Computed values

* Lu(OH)3⁻(g) → Lu(OH)2(g) + OH⁻(g): ωB97M-V//ωB97X-D3(BJ) (remark: not checked against measurements) D(0 K) 3.84 eV
* (0001) face of alpha-quartz SiO2 bearing 9.7 geminal silanols per square nanometer, etch step (*O)SiCl3 + HCl(g) + H2O(g) → *OH + H2O(g) + SiCl4(g) (HCl breaking the last Si-O back bond, with H2O as the proton's relay; once the site has reacted with 1 HCl), 1.44 nm² cell: RPBE//r2SCAN+rVV10 (remark: r2SCAN+rVV10 missed its lab check on barriers; a lower adsorbed state, with the proton already passed, may exist) activation energy from the adsorbed state 1.60 eV
* amorphous organosilica (SiCOH) with a quarter of its siloxane linkages replaced by Si-CH2-Si (represented by Si32C16O48H32), reaction Si-O + HCl → Si-Cl + H-O of one molecule with one Si-O bond, at one 1.63 Å bond picked for a low transition state, with the attacked Si bonded to 3 O and 1 C, and the leaving O to 2 Si at an angle of 130° to the bond: PBE0-D3(BJ) on r2SCAN+rVV10 geometries (remark: the glass is a bond-switching model) theoretical electronic gap of the cell at k = 0 before the gas molecule enters 7.01 eV, theoretical zone-centre energy gap of the cell before the neighbouring molecule reacts 7.07 eV
* YRhSn [P-62m], r2SCAN structure: PBEsol average Fermi velocity 4.24 ×10⁵ m/s